According to DFT-r2SCAN, a (100) film of K5Ba2Sb3 (about 9 Å thick (on the ordered crystal's own axes), with Na for the outermost K) has an electron affinity of 2.64 eV. At the DFT-PBE level, RuVCN (P3m1) shows an electronic DOS in a window of about ±0.4 eV centered on the Fermi energy of 0.556 states/eV per atom. According to PBE+D3(BJ), a 2D sheet of AuBiAsBr (R3m) (thickness 1 layer) has a cleavage energy Ecl of 0.42 J/m². According to rVV10, a sheet of MoSeTe (P63mc) (1 layer) has a computed VBM–CBM gap of 1.22 eV. According to MS2, the (111) surface of Al (Fm-3m) (20.9 Å film) has an electronic DOS in a window of about ±0.2 eV centered on the Fermi energy of 0.362 states/eV per atom. According to DFT-PBE, the (100) surface of Ti2CN (Pmmn) (9.0 Å film) (remark: doubtful: it includes the strain energy of another functional's geometry) has a surface formation energy of 3.21 J/m². At the DFT-r2SCAN level, Hf4CN3 (C2/m) shows an atomic volume of 11.7 Å3/atom. According to DFT-PBEsol, the (100) surface of Sr2TiSnO6 (I4/m) (11.2 Å film) has a mean nearest-neighbor separation of 2.044 Å, a height difference between the highest and lowest nuclei in the film of 10.60 Å and a shortest interatomic distance of 1.753 Å. At the DFT-r2SCAN level, the (010) surface of Al4As3Sb (Cm) (8.2 Å slab) shows a surface formation energy of 0.75 J/m². Experiment gives CdTe (F-43m) an ionisation energy of 5.8 eV. According to r2SCAN+rVV10, the (10-10) surface of wurtzite CdTe (P63mc) (8.1 Å film) has an ionization energy of 5.60 eV. At the RPBE level, an antimony-on-titanium substitution (Sb_Ti) in lithium orthotitanate (Cmcm) (1 out of 4) (remark: doubtful: it includes the strain energy of another functional's geometry) shows an energy of substitution of 6.17 eV. According to DFT-PBE, Hf3C2N (I4/mmm) has an electronic DOS in a window of about ±0.2 eV centered on the Fermi energy of 0.195 states/eV per atom. At the PET-OMat-S (machine-learned potential) level, GdYSb2 (R-3m) shows a compression modulus of 55 GPa. Experimentally, ZnTe (F-43m) has an ionisation energy of 5.79 eV. At the PBE+D3(BJ) level, the (10-10) surface of hexagonal zinc telluride (P63mc) (14.8 Å slab) shows an ionization energy of 5.06 eV. According to DFT-PBE, the (110) surface of Y2Sc2InN5 (I4/mmm) (9.5 Å film) has an ionization energy of 3.42 eV. According to DFT (LDA), neutral hydrogen at an interstitial site (H_i) in aluminum antimonide (P3m1) (36-atom supercell at +2.25% equibiaxial strain parallel to (0001), Sb-rich growth conditions) (remark: doubtful) has a defect formation energy of 1.10 eV. According to DFT-PBEsol, a tantalum-on-molybdenum substitution (Ta_Mo) (next to 6 Mo and 2 Ti) in Ti2Mo5 (Fmmm) (10% Ta-doped) has an electronic DOS in a window of about ±0.4 eV centered on the Fermi energy of 0.898 states/eV per atom. According to DFT-PBEsol, a molybdenum-on-tantalum substitution (Mo_Ta) in tantalum disilicide (P3112) (1 out of 9) has an energy of substitution of 0.13 eV. According to DFT-PBE, a neutral indium monovacancy (V_In) (next to 2 As and 2 P) in In3P2As (Cm) (30-atom host supercell) (remark: doubtful: the moment doesn't fit the electron count, so bands are partly filled on this k-mesh) has a total spin magnetic moment of the cell of 1.245 μB and a max. atomic spin moment ms of 0.151 μB. At the DFT-PBE level, a neutral barium monovacancy (V_Ba) (site 1 of 2) in Ba2MnO3 (C2/c) (24-atom host supercell) (remark: not the ground state) shows an average outward relaxation of the first-neighbor shell around the defect of 0.243 Å and a greatest distance moved by any host atom of 0.531 Å. At the GFN1-xTB (tight binding) level, an indium-on-silicon substitution (In_Si) (site 4 of 6) in SiGe (P3m1) (1 out of 18) shows a computed energy gap between occupied and unoccupied states of 0.000 eV. At the DFT-PBEsol level, ThCr2Si2-type BaCo2As2 shows an electronic DOS in a window of about ±0.4 eV centered on the Fermi energy of 0.803 states/eV per atom, a spin polarization around the Fermi energy of 16.01 % and a max. atomic spin moment ms of 0.475 μB. At the PW91 level, the (11-20) surface of Ge3Si (P3m1) (5.9 Å thick hydrogen-passivated film) (remark: doubtful: it includes the strain energy of another functional's geometry) shows a surface energy γ relative to the bulk crystal and gas-phase H2 of 0.280 J/m². At the r2SCAN+rVV10 level, a silver-on-silicon substitution (Ag_Si) (site 2 of 2) in GeSi3O8 (C2/m) (1 out of 9) shows a total spin magnetic moment of the cell of 1 μB and a max. atomic spin moment ms of 0.384 μB. According to DFT-PBE, the (010) surface of MgCd3O4 (Cm) (5.3 Å slab) has a surface formation energy of 0.82 J/m². According to DFT-PBEsol, the (11-20) surface of AlBN2 (P3m1) (7.1 Å slab) has a surface formation energy of 1.14 J/m². At the DFT-PBE level, Ag3Au2Bi (R32) shows a mass per unit volume of 12.88 g/cm³, a mean nearest-neighbor separation of 2.972 Å, a lattice constant a of 5.351 Å, a lattice parameter c of 14.45 Å, a mean Au–neighbor distance (12 nearest neighbors) of 3.039 Å and a mean Ag–neighbor distance (12 nearest neighbors) of 3.045 Å. At the DFT (LDA) level, the (111) surface of PdMg3 (Pm-3m) (7.2 Å slab) (remark: doubtful) shows an electronic DOS in a window of about ±0.2 eV centered on the Fermi energy of 0.515 states/eV per atom. According to DFT-PBE, Sr2HfTiO6 (I4/m) (remark: doubtful) has a directionally averaged hole effective mass (harmonic mean) of 2.055 mₑ. At the SevenNet-l3i5 (machine-learned potential) level, a neutral Nb vacancy in A15 Nb3Sn (Pm-3n) (32-atom cell, Nb-rich) shows a defect formation energy of 1.72 eV. Experiment gives Si3N4 (amorphous) an electron affinity of 2 eV. According to DFT-PBE, the (0001) surface of beta-Si3N4 (P63/m) (5.8 Å film) has an electron affinity of 3.85 eV. According to MEAM (force field), the (001) surface of Co3Cu2 (Immm) (12.6 Å slab) has a surface formation energy of 1.54 J/m².